| compound | case | functional | remark | electric quadrupole interaction constant C_Q(⁶⁷Zn) [MHz] |
|---|---|---|---|---|
| amorphous In-Zn oxide (In:Zn = 1:1) | Zn atom (bonded to 4 O at 1.95 to 2.03 Å), defect-free, quenched sample 1 | LAK on r2SCAN geometries | such values missed their lab check; a learned potential made the glass | -10.8 |
| amorphous multicomponent oxide with In, Ga and Zn cations in a mole ratio of 1:1:2 | Zn atom (bonded to 4 O; 3.13 Å from the defect) at an O vacancy (charge +2; the missing O was bonded to 2 In and 2 Zn; nearest metals Zn at 1.7 Å, In at 2.6 Å, Ga at 3.0 Å, Zn at 3.1 Å and Zn at 3.2 Å) | HSE06 on r2SCAN geometries | such values missed their lab check; a learned potential made the glass; includes a lasting rearrangement of the glass | 23.4 |
| amorphous multicomponent oxide with In, Ga and Zn cations in a mole ratio of 2:1:1 | Zn atom (bonded to 3 O and 1 H; to 4 O without the defect; 1.73 Å from the defect) at interstitial H (charge -1; as H on metal; nearest metals Zn at 1.6 Å, Zn at 1.7 Å, In at 2.6 Å, Ga at 2.9 Å and Zn at 3.2 Å) | LAK on r2SCAN geometries | such values missed their lab check; a learned potential made the glass; usually not the lowest form at this charge; includes a lasting rearrangement of the glass | -26.9 |
| low-density a-InGaZnO4 (ρ = 5.24 g/cm³) | Zn atom (bonded to 5 O at 1.92 to 2.26 Å), defect-free, quenched sample 2 | HSE06 on r2SCAN geometries | such values missed their lab check; a learned potential made the glass | -14.0 |